DFT results

Crystal	Symmetry	Case	Functional	Calculated E_g (direct) [eV]	measured
hydrophilite (CaCl₂)	-	under biaxial strain of +2.4% in the (010) plane	HSE06@PBE	6.814	unstrained CaCl2 (Pnnm): band gap 10.5 eV (single crystal, XPS and quantum yield)
Si₂GeO₆	C222	under biaxial strain of +2% in the (100) plane	HSE06@PBE	6.367	-